Formula & Space group & System & Functional & Remark & Result \\
\hline
bare TiN(100) & - & C atom (in C3H9Si; bonded to 3 H and Si; one of 3 alike) of the adsorbed product of the step SiMe3(NHSiMe3) → SiMe3* + NHSiMe3*, coverage 0.86 per nm² & r²SCAN ΔSCF on r²SCAN+rVV10 geometries & its lab check passed, but had no case like this; the program warned about the relaxation's electronic state; the product may have lower forms; the hole is probably overscreened in this small cell & E$_{B}$(C 1s) (E$_{F}$ = 0, calibrated to one experimental line) 285.40 eV \\
copper at the coincidence-lattice interface of rhodium (111) with the nitrogen-terminated (0001) face of WC-type TaN & - & A = 1.00 nm² per solute, coincidence lattice of 16:13 surface meshes, azimuthal rotation 13.9°, TaN strained by 1.5% and 1.5% & RPBE & not checked against measurements; an idealized interface, with no sites tried inside the TaN & lowest segregation energy, referenced to a substitutional site in bulk Rh (negative values favour segregation) -0.53 eV \\
AlSb (space group F-43m) doped with 2.7×10²⁰ cm⁻³ C occupying 1.56% of the Al sublattice & - & periodic doping, neutral charge state, lattice vectors held at pristine r2SCAN+rVV10 values, SOC off & TASK on r²SCAN geometries & not checked against measurements & calculated mean energy of the minority-spin in-gap impurity band above the valence band maximum 1.08 eV; calculated minimum energy E$_{min}$ of the impurity-derived minority-spin gap states (vs. VBM) 0.79 eV; calculated E$_{top}$ − E$_{VBM}$ of the minority-spin in-gap impurity band 1.15 eV; occupancy of the minority-spin in-gap impurity band 6 %; C-projected weight of the in-gap impurity band (minority spin) 17 %; weight on the first coordination shell of C of the minority-spin impurity band (IB) within the bandgap 50 % \\
zinc-blende gallium(III) phosphide & - & gallium on the phosphorus site (Ga$_{P}$), charge -1, spin 1/2, about Cs symmetry, nucleus: P with 4 Ga at 2.36 to 2.37 Å, 3.9 Å from the atom with the most spin, mean of 2 alike & r²SCAN on HSE06 geometries & - & Voronoi atomic spin population ρ 0.054 electrons \\
orthorhombic Pmc2₁ MgZnO$_{2}$ with Si at 1.3×10²¹ cm⁻³ on 6.25% of Mg sites & - & chemically ordered alloy, periodic neutral impurities, r2SCAN lattice of the undoped host, spin-orbit coupling neglected & HSE06 on r²SCAN geometries & this method missed its lab check & E$_{F}$ relative to the VB edge 5.112 eV; increase in the optical gap ΔE$_{g}$,opt 1.297 eV; electron Drude effective mass 0.559 m₀; Drude plasma frequency 2.56 eV \\
Nd-substituted anatase TiO$_{2}$ with 2 Nd on the Ti sublattice and 1 vacancy on the O sublattice per 16 f.u. & - & relaxed to zero stress, lowest-energy configuration sampled, SG P1, axes as in ideal anatase, a ≤ b & GGA-PBEsol & not checked against measurements; the anatase cell is partly reconstructed; an anion lies between two sites, so this means little; functionals give different space groups; the cell is polar, so this may be a frozen ferroelectric's response; includes local shifts around the defects & formal-charge ionic polarization 15.3 μC/cm2 \\
tungsten disilicide (WSi$_{2}$) & No. 139 & tungsten on the silicon site (W$_{Si}$) & r²SCAN + dilute-defect thermodynamics with r²SCAN vibrations & not checked against measurements; may not be converged with the cell's size & log10 c$_{eq}$ (per lattice site) at 400 °C, stoichiometric composition -34.7; log10 of the equilibrium defect concentration per lattice site at 400 °C with 0.2 at.% excess Si -53.1; log10 of the equilibrium defect concentration per lattice site at 400 °C with 0.2 at.% excess W -2.7 \\
BPSG with an atomic ratio B:P:Si = 3:2:14 (modeled as Si$_{28}$B$_{6}$P$_{4}$O$_{75}$) & - & reaction Si-O + HCl → Si-Cl + H-O of one molecule with one Si-O bond, one bond chosen as representative, 1.6 Å long, coordination 4 O at the attacked Si and 2 Si at the leaving O, angle at that O 138° & r²SCAN+rVV10 & the glass is a bond-switching model & ΔZPE of the pre-reaction complex (vs. free molecule + bare glass) 0.06 eV \\